When the reaction C2H5O* → C2H5* + O* at a full inhibitor layer of ethanol (bound by EtOH → C2H5O* + H*; 5.1 per nm²) on bare C54 TiSi2(001) surface (simulation cell cross-section 1.57 nm²) is calculated with r2SCAN+rVV10 (remark: other bonds change too; the slab has a lower form), the O–C separation at the saddle point for the bond that breaks is 2.20 angstrom and the TS imaginary frequency (lower bound) is 420 1/cm.